Compound, Space group, System, Functional, Remark, Result
BiAsSe3, R3m, p-type carriers, HSE06 + SOC, -, highest power factor normalised by the relaxation time at 300 K 18 ×10¹⁰ W/(m K² s); highest power factor normalised by the relaxation time at 600 K 39 ×10¹⁰ W/(m K² s); highest power factor normalised by the relaxation time at 900 K 61 ×10¹⁰ W/(m K² s)
K2B6H6, Fm-3m, holes, HSE06 + SOC, "The holes are so heavy that they may hop rather than move in bands, which the calculation assumes", highest power factor normalised by the relaxation time at 300 K 24 ×10¹⁰ W/(m K² s); highest power factor normalised by the relaxation time at 600 K 26 ×10¹⁰ W/(m K² s); highest power factor normalised by the relaxation time at 900 K 24 ×10¹⁰ W/(m K² s)
zinc thiogallate, P-42m, CB electrons, r²SCAN + SOC, -, highest power factor normalised by the relaxation time at 300 K 4.2 ×10¹⁰ W/(m K² s); highest power factor normalised by the relaxation time at 600 K 16 ×10¹⁰ W/(m K² s); highest power factor normalised by the relaxation time at 900 K 35 ×10¹⁰ W/(m K² s)
Zn2Sn2Sb3As, C2, holes, r²SCAN + SOC, "The undoped crystal's own electrons and holes change the coefficient by 10 μV/K or more up to 10¹⁸ per cm³ at 300 K, up to 10¹⁹ at 600 K and up to 10²⁰ at 900 K, and the second set's often at heavier doping and lower temperature too. Those values, of which some even have their sign reversed, hang on the gap, and on giving electrons and holes the same relaxation time. r2SCAN usually makes a gap too narrow. HSE06 gives these bands a gap of 0.35 eV", highest power factor normalised by the relaxation time at 300 K 4.3 ×10¹⁰ W/(m K² s); highest power factor normalised by the relaxation time at 600 K 17 ×10¹⁰ W/(m K² s); highest power factor normalised by the relaxation time at 900 K 34 ×10¹⁰ W/(m K² s)
rutile zinc difluoride, -, p-type carriers, HSE06 + SOC, -, highest power factor normalised by the relaxation time at 300 K 72 ×10¹⁰ W/(m K² s); highest power factor normalised by the relaxation time at 600 K 100 ×10¹⁰ W/(m K² s); highest power factor normalised by the relaxation time at 900 K 120 ×10¹⁰ W/(m K² s)
La2Mo2O9, P1, holes, HSE06 + SOC, "The holes are so heavy that they may hop rather than move in bands, which the calculation assumes", highest power factor normalised by the relaxation time at 300 K 8.6 ×10¹⁰ W/(m K² s); highest power factor normalised by the relaxation time at 600 K 10 ×10¹⁰ W/(m K² s); highest power factor normalised by the relaxation time at 900 K 9.6 ×10¹⁰ W/(m K² s)
CuMgInTe3, Cm, p-type carriers, r²SCAN + SOC, "The undoped crystal's own electrons and holes change the coefficient by 10 μV/K or more up to 10¹⁸ per cm³ at 900 K, and the second set's often at heavier doping and lower temperature too. Those values hang on the gap, and on giving electrons and holes the same relaxation time. r2SCAN usually makes a gap too narrow. HSE06 gives these bands a gap of 1.24 eV", highest power factor normalised by the relaxation time at 300 K 7.6 ×10¹⁰ W/(m K² s); highest power factor normalised by the relaxation time at 600 K 20 ×10¹⁰ W/(m K² s); highest power factor normalised by the relaxation time at 900 K 32 ×10¹⁰ W/(m K² s)
Ba2CaUO6, P21/c, holes, r²SCAN + SOC, -, highest power factor normalised by the relaxation time at 300 K 15 ×10¹⁰ W/(m K² s); highest power factor normalised by the relaxation time at 600 K 15 ×10¹⁰ W/(m K² s); highest power factor normalised by the relaxation time at 900 K 14 ×10¹⁰ W/(m K² s)
Cu2HfSeS2, C2/m, CB electrons, r²SCAN + SOC, "The undoped crystal's own electrons and holes change the coefficient by 10 μV/K or more up to 10¹⁸ per cm³ at 900 K, and the second set's often at heavier doping and lower temperature too. Those values hang on the gap, and on giving electrons and holes the same relaxation time. r2SCAN usually makes a gap too narrow. HSE06 gives these bands a gap of 1.48 eV", highest power factor normalised by the relaxation time at 300 K 7.8 ×10¹⁰ W/(m K² s); highest power factor normalised by the relaxation time at 600 K 18 ×10¹⁰ W/(m K² s); highest power factor normalised by the relaxation time at 900 K 24 ×10¹⁰ W/(m K² s)
AuSiP, R3m, p-type carriers, HSE06 + SOC, -, highest power factor normalised by the relaxation time at 300 K 110 ×10¹⁰ W/(m K² s); highest power factor normalised by the relaxation time at 600 K 200 ×10¹⁰ W/(m K² s); highest power factor normalised by the relaxation time at 900 K 260 ×10¹⁰ W/(m K² s)
La2TeS2, P-3m1, p-type carriers, r²SCAN + SOC, -, peak thermoelectric power factor per relaxation time at 300 K for a thermopower magnitude of 100 μV/K or more 6.2 ×10¹⁰ W/(m K² s)
C16H6O8Pb2, C2/m, CB electrons, HSE06 + SOC, -, highest power factor normalised by the relaxation time at 300 K 6.7 ×10¹⁰ W/(m K² s); highest power factor normalised by the relaxation time at 600 K 14 ×10¹⁰ W/(m K² s); highest power factor normalised by the relaxation time at 900 K 19 ×10¹⁰ W/(m K² s)
Mg2(BO3)F, Pnma, CB electrons, r²SCAN + SOC, -, highest power factor normalised by the relaxation time at 300 K 2.9 ×10¹⁰ W/(m K² s); highest power factor normalised by the relaxation time at 600 K 8.1 ×10¹⁰ W/(m K² s); highest power factor normalised by the relaxation time at 900 K 15 ×10¹⁰ W/(m K² s)
PtSnSe4, C2/m, CB electrons, r²SCAN + SOC, "The undoped crystal's own electrons and holes change the coefficient by 10 μV/K or more up to 10¹⁸ per cm³ at 600 K and up to 10¹⁹ at 900 K, and the second set's often at heavier doping and lower temperature too. Those values hang on the gap, and on giving electrons and holes the same relaxation time. r2SCAN usually makes a gap too narrow. HSE06 gives these bands a gap of 0.99 eV", highest power factor normalised by the relaxation time at 300 K 28 ×10¹⁰ W/(m K² s); highest power factor normalised by the relaxation time at 600 K 63 ×10¹⁰ W/(m K² s); highest power factor normalised by the relaxation time at 900 K 79 ×10¹⁰ W/(m K² s)
BaCaZnP2, Cmc2_1, p-type carriers, HSE06 + SOC, -, highest power factor normalised by the relaxation time at 300 K 9.9 ×10¹⁰ W/(m K² s); highest power factor normalised by the relaxation time at 600 K 23 ×10¹⁰ W/(m K² s); highest power factor normalised by the relaxation time at 900 K 37 ×10¹⁰ W/(m K² s)
MgAl2Si2, P-3m1, p-type carriers, HSE06 + SOC, -, highest power factor normalised by the relaxation time at 300 K 3.2 ×10¹⁰ W/(m K² s); highest power factor normalised by the relaxation time at 600 K 10 ×10¹⁰ W/(m K² s); highest power factor normalised by the relaxation time at 900 K 15 ×10¹⁰ W/(m K² s)
ZnBeSi2N4, I-4, CB electrons, HSE06 + SOC, -, highest power factor normalised by the relaxation time at 300 K 3.0 ×10¹⁰ W/(m K² s); highest power factor normalised by the relaxation time at 600 K 12 ×10¹⁰ W/(m K² s); highest power factor normalised by the relaxation time at 900 K 28 ×10¹⁰ W/(m K² s)
ordered GeSe0.25S0.75, P-1, p-type carriers, HSE06 + SOC, -, peak thermoelectric power factor per relaxation time at 300 K for a thermopower magnitude of 100 μV/K or more 11 ×10¹⁰ W/(m K² s)
Hf2Pt2AlSb, I-42d, p-type carriers, r²SCAN + SOC, "The undoped crystal's own electrons and holes change the coefficient by 10 μV/K or more up to 10¹⁸ per cm³ at 900 K, and the second set's often at heavier doping and lower temperature too. Those values hang on the gap, and on giving electrons and holes the same relaxation time. HSE06 gives these bands a gap of 1.24 eV", highest power factor normalised by the relaxation time at 300 K 9.5 ×10¹⁰ W/(m K² s); highest power factor normalised by the relaxation time at 600 K 21 ×10¹⁰ W/(m K² s); highest power factor normalised by the relaxation time at 900 K 27 ×10¹⁰ W/(m K² s)
Ba3Si4, P4_2/mnm, CB electrons, HSE06 + SOC, -, peak thermoelectric power factor per relaxation time at 300 K for a thermopower magnitude of 100 μV/K or more 3.4 ×10¹⁰ W/(m K² s)
BaSrAg2As2, P-3m1, holes, r²SCAN + SOC, "The undoped crystal's own electrons and holes change the coefficient by 10 μV/K or more up to 10¹⁸ per cm³ at 600 K and up to 10¹⁹ at 900 K, and the second set's often at heavier doping and lower temperature too. Those values hang on the gap, and on giving electrons and holes the same relaxation time. r2SCAN usually makes a gap too narrow. HSE06 gives these bands a gap of 0.52 eV", highest power factor normalised by the relaxation time at 300 K 4.3 ×10¹⁰ W/(m K² s); highest power factor normalised by the relaxation time at 600 K 13 ×10¹⁰ W/(m K² s); highest power factor normalised by the relaxation time at 900 K 23 ×10¹⁰ W/(m K² s)
lithium peroxide, P-6m2, p-type carriers, HSE06 + SOC, -, highest power factor normalised by the relaxation time at 300 K 14 ×10¹⁰ W/(m K² s); highest power factor normalised by the relaxation time at 600 K 39 ×10¹⁰ W/(m K² s); highest power factor normalised by the relaxation time at 900 K 61 ×10¹⁰ W/(m K² s)
indium(I) iodide, Cmcm, p-type carriers, HSE06 + SOC, -, highest power factor normalised by the relaxation time at 300 K 7.6 ×10¹⁰ W/(m K² s); highest power factor normalised by the relaxation time at 600 K 22 ×10¹⁰ W/(m K² s); highest power factor normalised by the relaxation time at 900 K 38 ×10¹⁰ W/(m K² s)
Ba2ZnAsN, P21/m, electrons, HSE06 + SOC, -, highest power factor normalised by the relaxation time at 300 K 15 ×10¹⁰ W/(m K² s); highest power factor normalised by the relaxation time at 600 K 35 ×10¹⁰ W/(m K² s); highest power factor normalised by the relaxation time at 900 K 51 ×10¹⁰ W/(m K² s)